{"formula": "amorphous InGaZnO4 of low density (5.24 g/cm³)", "case": "In atom (neighbours O at 2.05, 2.07, 2.08, 2.10 and 2.30 Å; nearest metal In at 3.39 Å; 5.14 Å from the defect) at an O vacancy (charge +1; the missing O was bonded to 2 In and 1 Ga; nearest metals In at 1.9 Å, In at 2.0 Å, Ga at 2.1 Å, Ga at 2.9 Å and In at 3.5 Å)", "xc": "DFT (r2SCAN)", "remark": "not checked against measurements; a learned potential made the glass; this method's Ga and In couplings were 30 to 70% too small in two measured radicals; the isotropic part lacks core polarization; this form is never the stable one in HSE06", "Fermi contact term for ¹¹⁵In [MHz]": 75.8, "¹¹⁵In hyperfine interaction along the principal axis of weakest coupling [MHz]": 72.1, "principal ¹¹⁵In hyperfine coupling constant of intermediate magnitude [MHz]": 72.7, "largest-magnitude principal value of the ¹¹⁵In hyperfine tensor [MHz]": 82.8}